## Hf6CN (P312)
r²SCAN results
K0: 158 GPa

## Rb2Cu2HfTe4 (C2/m)
PET-MAD-S 1.6 (machine-learned potential) results
K0: 33 GPa

## Al2InPSb2 (Imm2)
HSE results
K0: 60 GPa

## ZnZr2Y (P4mm)
GGA-PBEsol results
K0: 78 GPa

## Al5IrNiCo2Pt (Cm)
MACE-MPA-0 (machine-learned potential) results
K0: 193 GPa

## V3BC (Cmcm)
MACE-MPA-0 (machine-learned potential) results
K0: 251 GPa

## Y3LuSi4 (Cm)
r²SCAN results
K0: 91 GPa

## PtTeCl2 (P-1)
rev-vdW-DF2 results
K0: 27 GPa